Calculated properties

| formula | space group | theory | result |
|---|---|---|---|
| Zr6CrIn2 | P-62m, hexagonal | r2SCAN | resistivity times mean free path along worst axis 55.9 ×10⁻¹⁶ Ω m² |
| Y2Cu2Zn15 | R-3m, rhombohedral | r2SCAN | absorption of a small sphere in water (400 to 700 nm) 13 μm²/μm³; absorption of a small sphere in water (700 to 1350 nm) 4.7 μm²/μm³ |